Simulation summary

Q: What does GGA-PBEsol give for Mo diffusion along the coincidence interface of Ru(0001) with β-Si3N4(0001) (commensurate 25:3 interface supercell, rotated 30°, Si3N4 strained 2.6%/2.6%) (remark: the same calculation in r2SCAN missed its lab check; an idealized interface)?
A: The diffusion barrier of the Mo_RuV_Ru pair along [2-1-10] is 2.76 eV, the diffusion barrier of the Mo_RuV_Ru pair along [01-10] is 2.76 eV, the Em(Mo_i) along [2-1-10], interstitial or interstitialcy is 3.42 eV and the Em(Mo_i) along [01-10], interstitial or interstitialcy is 3.42 eV.